Rb2KNb3O9 (P3m1) by OFR2 -> median energy of the optical transitions 5.608 eV
Cs2CdAsH (P2_1/m) by mBJ -> median energy of the optical transitions 4.591 eV
C40 tungsten disilicide, -1% uniaxial deformation along [0001] by SCAN -> median energy of the optical transitions 3.436 eV, energy relative to the unstrained cell 1.545 meV/atom, uniaxial stress, positive in tension -3.738 GPa
TlHgF3 (Pm-3m) by PBEsol -> median energy of the optical transitions 6.739 eV, Poisson's ratio (Hill average) 0.416, longitudinal speed of sound in a polycrystal 3.060 km/s, transverse speed of sound in a polycrystal 1.160 km/s, elastic Debye temperature 148.2 K
O (P42/mnm) by sX-LDA (remark: doubtful: the result may have an error that comes from the set-up or the analysis) -> median energy of the optical transitions 19.52 eV
rhombohedral silver bismuth selenide, pressure: 6 GPa by r2SCAN+rVV10 -> median energy of the optical transitions 2.587 eV
molybdenum trioxide-II (P2_1/m) by r2SCAN+rVV10 -> median energy of the optical transitions 5.904 eV
CsMg3ZnPAs2 (Pmm2), (010)-plane biaxial strain: -1% by GAM -> median energy of the optical transitions 3.857 eV, energy relative to the unstrained cell 1.317 meV/atom, mean in-plane stress, positive in tension -0.726 GPa
Pb5GeO8 (P-1) by rev-vdW-DF2 -> median energy of the optical transitions 4.854 eV
B5AlN4P2 (R3) by mTASK -> median energy of the optical transitions 8.460 eV
InNbO4 (P2/c), +1% uniaxial strain along [010] by PBEsol -> median energy of the optical transitions 6.553 eV, energy relative to the unstrained cell 0.493 meV/atom, uniaxial stress, positive in tension 1.480 GPa
strontium oxide (P6_3/mmc), (11-20)-plane biaxial strain: +1% by TASK -> median energy of the optical transitions 10.57 eV
Y2SiCrO8 (I-4) by PBEsol -> median energy of the optical transitions 4.926 eV
ilmenite-type zinc metastannate (R-3), under +2.25% shear between [11-20] and [0001] by PBEsol -> median energy of the optical transitions 7.977 eV, energy relative to the unstrained cell 0.521 meV/atom, shear stress 0.663 GPa
YAlTa2O8 (P2) by r2SCAN -> median energy of the optical transitions 9.218 eV
CaBiO3 (R-3) by Hartree-Fock -> median energy of the optical transitions 14.12 eV